RPA@r2SCAN gives LiSc₂O₃H in Immm (remark: doubtful: it includes the strain energy of another functional's geometry) a formation energy per atom of -2.64 eV per atom.
DFT-PBEsol gives CuYSn in P6₃mc a formation energy per atom of -0.67 eV per atom.
DFT-PBEsol predicts that Pb₆S₅Se in C2/m has a formation energy per atom of -0.56 eV per atom.
LDA+SOC gives BaAg₂GaGe in I-4m2 (remark: doubtful: it includes the strain energy of another functional's geometry) a formation energy per atom of -0.27 eV per atom.